Computed values

We ran DFT-HSE06 on MoN2 (P-6m2, No. 187) and found that its computed minimum direct band gap is 1.76 eV.
When SnCuRu2 (Ama2, No. 40) is calculated with DFT-r2SCAN, the cell volume per atom is 15.4 Å3/atom.